Simulation summary

crystal & case & method & remark & surface stress f_xx (x along the 5.04 Å cell edge, tensile > 0) [N/m] & surface stress perpendicular to the 5.04 Å cell edge (tensile positive) [N/m] & absolute shear surface stress along the 5.04 Å lattice vector [N/m] \\
\hline
free-standing (112) slab of tetragonal (P42/nmc) HfO2 with 7 cation layers & indexed on a 3.6 × 3.6 × 5.2 Å cell, bare & r²SCAN+rVV10 & not checked against measurements & -3.55 & 2.92 & 0.03 \\